Simulation summary

1. wurtzite GaN [P63mc], N on Ga's site, charge -2, spin 1, about C1 symmetry, nucleus: Ga with 4 N at 1.91 to 1.95 Å, 4.51 Å from the atom with the most spin: DD-PBE0 on HSE06 geometries (remark: the state is in doubt; the ground state is unsure) ⁶⁹Ga nuclear quadrupole coupling eQV_zz/h 8.16 MHz, net spin within the atom's Voronoi cell 0.003 electrons